DFT results

1. HgLi2SiS3Se (Cm, no. 8): r2SCAN+D3(BJ)-ATM (remark: doubtful) hole conductivity effective mass (directional harmonic mean) 1.410 mₑ
2. HgSbOSe (C2): DFT (PBEsol) hole conductivity effective mass (directional harmonic mean) 0.668 mₑ, polycrystalline shear modulus in the Voigt-Reuss-Hill approximation 11.31 GPa, aggregate Young's modulus Y (VRH) 29.96 GPa, isotropic Poisson ratio (VRH) 0.324, aggregate compressional wave velocity V_P 2.293 km/s